Computed values

AuGaNCl (R3m) | r2SCAN | calculated band gap: 0.00 eV
Pb3HfSn2O9 (Cmmm), P = 6 GPa | PBE | calculated band gap: 2.66 eV
PdNi3Ge4 (Pm), uniaxially strained by -2.4% along [100] | PBE | calculated band gap: 0.00 eV
SrTiO3 (P4mm) | PBEsol | calculated band gap: 1.82 eV [lab value: SrTiO3 (cubic perovskite): band gap 3.25 eV (indirect)]